Al3Si4Sb3 (Pc)
functional: r2SCAN+rVV10
volume: 26 Å³/atom

TlBiZr2S6 (P21/m), no spin
functional: r2SCAN+rVV10
volume: 24 Å³/atom